Simulation summary

## hexagonal 2H-MoSe2 (P63/mmc) with Se sites 2.08% occupied by Si (6.7×10²⁰ dopants/cm³), neutral dopants periodically arranged in the layered bulk, cell fixed to the undoped r2SCAN+rVV10 one, spin-orbit interaction omitted
HSE06 on r²SCAN+rVV10 geometries results
remark: not checked against measurements; one dopant per cell can't show mixed charge states
number of free carriers per dopant in the host's bands: 0.00

## 4H-SiC (P63mc) doped with zinc to 1.3×10²¹ cm⁻³ (2.78% of the silicon sites), periodically repeated neutral dopants, h site coordinated by 4 C, r2SCAN lattice constants of the pristine host, site symmetry 3m, no SOC
LAK on r²SCAN geometries results
remark: not checked against measurements; another form is close in energy, and other methods may prefer it; one dopant per cell can't show mixed charge states
number of free carriers per dopant in the host's bands: 0.00

## F-43m InP containing 6.1×10²⁰ cm⁻³ of Al_In defects (3.12% of In sites), without spin-orbit coupling, r2SCAN+rVV10 cell size and shape kept as before doping, periodically spaced neutral dopants
LAK on r²SCAN geometries results
remark: not checked against measurements
number of free carriers per dopant in the host's bands: 0.00

## hexagonal 2H-WSe2 (P63/mmc) with Se sites 1% occupied by F (3.2×10²⁰ dopants/cm³), bulk layered crystal, periodic neutral dopants, undoped r2SCAN+rVV10 lattice, site symmetry m, no SOC
TASK on r²SCAN+rVV10 geometries results
remark: not checked against measurements; another form is close in energy, and other methods may prefer it; one dopant per cell can't show mixed charge states
number of free carriers per dopant in the host's bands: 0.00

## GaN (P63mc) with As on 6.25% of the N sites (2.7×10²¹ cm⁻³), periodic array of neutral dopants, at the undoped r2SCAN lattice, no spin-orbit coupling
r²SCAN results
remark: not checked against measurements
number of free carriers per dopant in the host's bands: 0.00

## Sc-doped InGaZnO4 (R3m, 11.1% of In sites substituted, 1.4×10²¹ cm⁻³), crystalline, separate Ga and Zn layers, periodic dopants (q = 0), undoped r2SCAN cell, w/o SOC
LAK on r²SCAN geometries results
remark: not checked against measurements
number of free carriers per dopant in the host's bands: 0.00

## Hf-doped MgZnO2 (Pmc2₁), 12.5% Hf_Mg, 2.6×10²¹ cm⁻³, chemically ordered alloy, neutral supercell dopants, host r2SCAN lattice constants, m site symmetry, SOC neglected
TASK on r²SCAN geometries results
remark: not checked against measurements; the host is distorted throughout the cell; one dopant per cell can't show mixed charge states
number of free carriers per dopant in the host's bands: 0.00

## 2H-MoTe2:N (P63/mmc, 6.25% Te-site substitution, [N] = 1.6×10²¹ cm⁻³), neutral dopants periodically arranged in the layered bulk, cell fixed to the undoped r2SCAN+rVV10 one, spin-orbit interaction omitted
TASK on r²SCAN+rVV10 geometries results
remark: not checked against measurements; one dopant per cell can't show mixed charge states
number of free carriers per dopant in the host's bands: 0.00